Computed values

Q: What does GGA-PBEsol give for zinc-blende GeC (under biaxial strain of +1% in the (001) plane)?
A: The volume is 12.0 Å³/atom.

Q: What does TPSS give for YAgMg (space group P-62m)?
A: The density of states within about 0.2 eV of the Fermi level is 0.975 states/eV per atom.